Computed values

compound; space group; case; method; remark; result
amorphous In-Zn oxide (In:Zn = 1:3); -; "O atom (of a hydroxyl; neighbours Zn at 1.91 Å (which has 4 O), In at 2.16 Å (5 O), In at 2.17 Å (6 O); H at 1.073 Å; 1.07 Å from the defect) at interstitial H (charge +1; as a hydroxyl; nearest metals Zn at 2.4 Å, Zn at 2.5 Å, In at 2.6 Å, In at 2.7 Å and In at 2.7 Å)"; LAK ΔSCF on r2SCAN geometries; "a learned potential made the glass; without the cell's charged background, about 0.2 eV higher per unit of positive charge"; core-level O 1s binding-energy shift (relative to its element's mean in the defect-free film) 1.07 eV
an adlayer of NH3 on Rh(100); -; 1.16 nm² cell; RPBE//rev-vdW-DF2; -; "mean adsorption energy per adsorbate (negative if bound) (0.9 per nm²) -0.64 eV; mean adsorption energy per adsorbate (negative if bound) (3.4 per nm²) -0.45 eV; mean adsorption energy per adsorbate (negative if bound) (5.2 per nm²) -0.28 eV; mean adsorption energy per adsorbate (negative if bound) (6.9 per nm²) -0.13 eV"
thermal ALD of Cu on Cu(111) from [Cu(iPr-amd)]2, then SiH(CH3)3; -; doses: 10 Pa for 2 s then 100 Pa for 10 s, with 5 s purges, iPr-amd: N,N'-diisopropylacetamidinate; a mean-field microkinetic model on r2SCAN+rVV10//rev-vdW-DF2 (worse than guessing on published processes); "this model missed its lab check; the precursor already loosens a ligand as it lands; the model has no sink for the precursor's carbon, so any that stays limits growth; unlimited, CVD-like growth from an endless supply of gas, with solid C favoured"; "net Cu growth per cycle (300 °C) 110000 atoms/nm²; net Cu growth per cycle (400 °C) 200000 atoms/nm²"
isolated Ta adatom on Au(111) under 3% biaxial tensile strain; -; -; transition-state theory on PBEsol; "not checked against measurements; the adatom is metastable, as it's lower once it enters or rearranges the surface; the prefactor is assumed, and may be tenfold off; only a scale, as the barrier is under 3 kT"; "rate per path of exchange with a surface atom (100 °C) 4.7e+11 s⁻¹; rate per path of exchange with a surface atom (250 °C) 1.5e+12 s⁻¹; rate per path of exchange with a surface atom (400 °C) 3e+12 s⁻¹"
non-crystalline In-Ga oxide of metal composition In:Ga = 3:1; -; "O atom (bonded to 2 In and 2 Ga; 2.84 Å from the defect) at interstitial H (charge -1; as H on metal; nearest metals Ga at 1.6 Å, In at 2.3 Å, In at 3.0 Å, Ga at 3.4 Å and In at 3.5 Å)"; r²SCAN; "such values missed their lab check; a learned potential made the glass; usually not the lowest form at this charge; includes a lasting rearrangement of the glass"; "quadrupole coupling C_Q of ¹⁷O -3.05 MHz; field-gradient asymmetry η 0.66"
non-crystalline In-Zn oxide of metal composition In:Zn = 1:2; -; "Zn atom (bonded to 4 O; 3.51 Å from the defect) at an O vacancy with two H 4.1 and 4.2 Å away (charge 0; as two H on metals; the missing O was bonded to 4 In; the metals nearest to the vacant site are In at 2.3 Å, In at 2.6 Å, In at 2.6 Å, In at 2.8 Å and Zn at 3.0 Å)"; LAK on r2SCAN geometries; "such values missed their lab check; a learned potential made the glass"; quadrupole coupling C_Q of ⁶⁷Zn 33.0 MHz
the second transition state in the aqueous cleavage of the Ge-O bond of Ge(OH)3-OSiH3 (a cluster model of SiGe's oxide) by acid hydrolysis with H3O⁺; -; "1 further explicit water, etchant at 1 mol/L, associative path; at this point: H transfer"; B3LYP-D4/C-PCM; -; "Ge-O distance (bond to the leaving group) 1.903 Å; magnitude of the imaginary frequency 426 cm-1"
monoclinic HfO2; P21/c; Nb on Hf's site next to Zr on Hf's site, charge 0, spin 1/2, about C1 symmetry, nucleus: O with 1 Nb at 2.00 Å and 2 Hf at 2.07 to 2.13 Å, 2.0 Å from the atom with the most spin; r2SCAN on HSE06 geometries; in a test radical the isotropic part was over 25% off the all-electron value; "isotropic ¹⁷O hyperfine coupling a 0.48 MHz; axial ¹⁷O hyperfine coupling b (A∥ = a + 2b) -3.59 MHz"
amorphous In-Ga oxide (In:Ga = 1:1); -; "O atom (bonded to 2 In and 1 Ga; 3.96 Å from the defect) at an O vacancy with one H 3.4 Å away (charge -1; as H on metal; the missing O was bonded to 3 In and 1 Ga; the metals nearest to the vacant site are In at 1.5 Å, In at 2.0 Å, Ga at 2.2 Å, In at 3.3 Å and Ga at 3.6 Å)"; r²SCAN; "not checked against measurements; a learned potential made the glass; metals trap two of the electrons, and in HSE06 such forms are almost never as stable as charge +1; without the cell's charged background, about 0.2 eV higher per unit of positive charge; with the core hole its sign may differ"; "initial-state O 1s binding-energy shift (relative to its element's mean in the defect-free film) -0.15 eV; initial-state O 1s binding-energy shift (relative to the same atom without the defect) -0.25 eV"
ZnTe (F-43m) with P replacing 3.12% of the Te atoms (5.6×10²⁰ cm⁻³); -; periodic impurity array (q = 0), undoped r2SCAN+rVV10 latt. params., w/o SOC; LAK on r2SCAN geometries; not checked against measurements; computed band gap of the undoped host 2.136 eV
substitutional N on an O site near the amorphous HfO2/amorphous SiO2 interface; -; z = 1.3 Å into a-HfO2 (z = 0 at interface 1), bonding neighbors: 3 Hf; HISS; "one site in one model; includes a wider rearrangement of the stack; not converged with the cell's size; an unsure charge correction; the same calculation in HSE06 missed its lab check"; effective correlation energy U (charge +2) 1.34 eV
amorphous In-Ga-Zn-O (In:Ga:Zn = 4:1:1); -; "Zn atom (bonded to 4 O; 2.28 Å from the defect) at interstitial H (charge -1; as a hydroxyl; nearest metals Zn at 2.3 Å, In at 2.6 Å, In at 2.6 Å, Zn at 2.9 Å and In at 3.0 Å)"; LAK on r2SCAN geometries; "such values missed their lab check; a learned potential made the glass; it may ionize in a larger cell; metals trap two of the electrons, and in HSE06 such forms are almost never as stable as charge +1; the sign means little, as η is near 1"; quadrupole coupling C_Q of ⁶⁷Zn 21.0 MHz
free-standing (011) slab of polar orthorhombic (Pca21) ZrO2 with 8 cation layers; -; polar axis along c, 2 H2O adsorbed on each surface and 1 H⁺ transferred from the positive to the negative surface per 38 Å² cell; r2SCAN+rVV10; "not checked against measurements; the bare film is only metastable; sensitive to the arrangement of H"; change in ionisation energy from the bare film (from the bulk band edge, mean of both faces) 0.55 eV
the reaction Ru(CH3)(Cp)* → Ru(CH3)* + (Cp)* on Ru(0001); -; -; harmonic transition-state theory on r2SCAN+rVV10//rev-vdW-DF2; "the same calculation in rev-vdW-DF2 missed its lab check on barriers; an adsorbate's ring lies on the surface, and has nearly left its metal; DFT didn't follow the whole path"; "log10 of the forward rate constant in s⁻¹ (200 °C) 7.6; log10 of the forward rate constant in s⁻¹ (300 °C) 8.6; log10 of the forward rate constant in s⁻¹ (400 °C) 9.3"
wurtzite GaN; -; silicon–fluorine complex (Si_Ga–F_i), Cs-symmetric defect, net charge 0; HSE06 at r2SCAN's lattice; further local modes may be missing; bond length F-Si (at the defect) 1.791 Å
a-InGaZnO4 model prepared by cooling at 3 K/ps; -; "Zn atom (with a share of the trapped electrons; neighbours O at 2.00, 2.05 and 2.08 Å; nearest metal Ga at 2.42 Å; 2.46 Å from the defect) at interstitial H (charge -1; as a hydroxyl; nearest metals Zn at 2.5 Å, In at 2.6 Å, In at 2.7 Å, In at 2.7 Å and In at 2.7 Å)"; r²SCAN; "such values missed their lab check; a learned potential made the glass; metals trap two of the electrons, and in HSE06 such forms are almost never as stable as charge +1; includes a lasting rearrangement of the glass"; "quadrupole coupling C_Q of ⁶⁷Zn 19.5 MHz; field-gradient asymmetry η 0.54"
α-In2Se3-like In2S3 homobilayer in AbBcA BaCcB registry (bottom layer tetrahedral side down, top layer tetrahedral side up); -; out-of-plane pressure of 1 GPa, stacking labeled bottom to top, anions in uppercase; HSE06 on r2SCAN+rVV10 geometries; "not checked against measurements; a layer's own planes slip at some shifts, so it may keep its form only by symmetry"; mean electrostatic potential at the upper layer's atoms minus the lower's -9.8 mV
adsorbed Ni(CH3)Cl on Ni(111); -; -; rev-vdW-DF2; -; "net Bader charge on the adsorbate -0.35 e; work function change on adsorption (one adsorbate per 0.85 nm²) -0.33 eV; highest harmonic wavenumber of the adsorbate 3002 cm-1"
zinc-blende InP; F-43m; Si on In's site, charge +1, Td symmetry, local vibrational mode: the highest of 2 found about its light atoms, 3-fold degenerate; r²SCAN; further local modes may be missing; "share of the mode's kinetic energy (on the defect's Si) 0.59; share of the mode's kinetic energy (on a P 2.31 Å from the defect's Si, the highest in share of 4 such) 0.10; share of the mode's kinetic energy (on a P 2.31 Å from the defect's Si, the 2nd highest in share of 4 such) 0.10; share of the mode's kinetic energy (on a P 2.31 Å from the defect's Si, the 3rd highest in share of 4 such) 0.10; share of the mode's kinetic energy (on a P 2.31 Å from the defect's Si, the 4th highest in share of 4 such) 0.10"
dissociation step *COOH → *CO + *OH on the (100) facet of HfN terminated by both Hf and N; -; -; rev-vdW-DF2; this method missed its lab check; activation barrier from the adsorbed reactant 0.42 eV
breakup of surface-bound Ti(CH3)Cl3 into surface-bound Ti(CH3)Cl2 and Cl fragments on (021)-oriented, Si-terminated C49 TiSi2 (crystal axes chosen so that a < c < b); -; -; optB88-vdW//rev-vdW-DF2; "the same calculation in rev-vdW-DF2 missed its lab check; an adsorbed state has a lower form, perhaps behind a barrier; DFT didn't follow the whole path"; activation barrier from the adsorbed reactant 0.14 eV
diamond cubic Si; Fd-3m, No. 227; platinum–selenium complex (PtSi–SeSi), charge state 0, S = 1, approximately C_3v symmetry; DD-PBE0 on HSE06 geometries; "the ground state is unsure; sensitive to the k-mesh"; "net spin on all the Pt atoms 0.45 electrons; net spin on all the Se atoms 0.04 electrons; net spin on all the Si atoms 1.52 electrons"
an O vacancy with added N near the interface of amorphous Hf0.5Zr0.5O2 on amorphous SiO2; -; 1.2 Å into the amorphous Hf0.5Zr0.5O2 from interface 1; HSE06; "one site in one model; the defect moves or rebonds away from this site; includes a wider rearrangement of the stack; not checked against measurements"; binding energy (positive if bound) relative to a free N atom (charge +1 before and after) 4.03 eV
2H-AlN; -; beryllium–zinc complex (BeAl–ZnAl), charge +1, spin 3/2, about Cs symmetry, nucleus: Al with 4 N at 1.87 to 1.90 Å, 1.89 Å from the atom with the most spin, mean of 2 alike; HSE06; "a lower, rearranged state exists; a state with opposed spins is lower; the ground state is unsure; the isotropic part lacks core polarization"; "isotropic ²⁷Al hyperfine coupling a -9.11 MHz; axial ²⁷Al hyperfine coupling b (A∥ = a + 2b) 0.37 MHz"